Crystal  Space group  System  Functional  Static frequency of the lowest optical mode at Γ at 300 K by SCPH in a learned potential [cm⁻¹]
CaPdBi2  No. 129  temperature: 300  PET-OMAD, anharmonic (SCPH), static frequency at 300 K, on a structure that the potential relaxed and DFT didn't  30
Y3Cu2Ga9  No. 71  temperature: 300  PET-OMAD, anharmonic (SCPH), static frequency at 300 K, on a structure that the potential relaxed and DFT didn't  58
Ti3GaN  No. 63  temperature: 300  PET-OMAD, anharmonic (SCPH), static frequency at 300 K, on a structure that the potential relaxed and DFT didn't  127
Ta2O2(Se2O5)(SeO3)2  No. 7  temperature: 300  PET-MAD, anharmonic (SCPH), static frequency at 300 K, on a structure that the potential relaxed and DFT didn't  30
Sc3RuSi3  C2/m  temperature: 300  PET-MAD, anharmonic (SCPH), static frequency at 300 K, on a structure that the potential relaxed and DFT didn't  91
AgIn2AsTe2  No. 119  temperature: 300  PET-MAD, anharmonic (SCPH), static frequency at 300 K, on a structure that the potential relaxed and DFT didn't  31
B2 FeCo  No. 221  temperature: 300  PET-OMat, anharmonic (SCPH), static frequency at 300 K, on a structure that the potential relaxed and DFT didn't  236